First-principles data

* Cd4 S3 Se2 Zn1 (No. 8), neutral Vac_Cd (site 2 of 4), 30-atom cell, μ_i = μ_i(pure element): r²SCAN defect formation enthalpy ΔH_f 3.8 eV
* Ba2 Bi2 S5 (No. 12), (100) slab, film 11.8 angstroms in thickness: HSE06 E_vac − E_CBM 2.2 eV
* Ca1 Ge1 Zn1 (No. 194), neutral Vac_Ge, 24-atom cell, μ_i = μ_i(pure element): LDA (remark: doubtful: it includes the strain energy of another functional's geometry) defect formation enthalpy ΔH_f 2.9 eV
* LaAgInGa (F-43m), (110) surface, 5.0 Å film: r²SCAN ionization energy 3.4 eV
* Ga1 Ge2 Sb1 (No. 122), neutral Ga_Ge, 32-atom simulation cell: r²SCAN mean density of states in a window of roughly ±0.4 eV centred on E_F 0.126 states/eV per atom
* Au2 Yb1 (No. 139), (110) slab, film 10.3 angstroms in thickness: SG4 (remark: doubtful) mean density of states in a window of roughly ±0.2 eV centred on E_F 0.295 states/eV per atom
* Co8 Pt3 (No. 12): EAM (force field) bulk modulus K 199 GPa
* Hf5 In2 (No. 2): PBEsol mean density of states in a window of roughly ±0.4 eV centred on E_F 0.921 states/eV per atom
* Pt3 Rh1 (No. 123), (110) slab, film 5.8 angstroms in thickness: LDA work function Φ 5.7 eV
* Al3 Rh1 Ru2 (No. 164), (10-10) slab, film 7.3 angstroms in thickness: r²SCAN surface formation energy 2.8 J/m²
* silica (SiO2) (No. 122), Pt_Si, 1 out of 16: SevenNet-0+D3(BJ) (machine-learned potential) ΔE_sub 9.7 eV
* Bi1 Co1 Cu1 In1 (No. 26), (110) slab, film 12.9 angstroms in thickness: r²SCAN calculated E_g 0.0 eV